Calculated properties

crystal, method, ρ_calc [g cm⁻³], decomposition energy ΔEd (compound minus competing phases) [meV/atom], lab value
monoclinic GaTe, r2SCAN+D4, 5.33, -89, density = 5.44 g/cm³ (monoclinic)